{"compound": "α-cristobalite SiO₂(101) surface with 4.9 single silanol groups per nm²", "system": "band of the O-H stretch of hydrogen-bonded OH bonded to Hf and Si (one mode per cell) at the reacting site before the step O-HfCl3* + H → O-HfCl2* + HCl (earlier: HfCl4 binds at O-H and loses Cl as HCl), 1.6 nm² cell", "method": "rev-vdW-DF2", "remark": "such values missed their lab check in r2SCAN+rVV10", "harmonic wavenumber [cm-1]": 3392}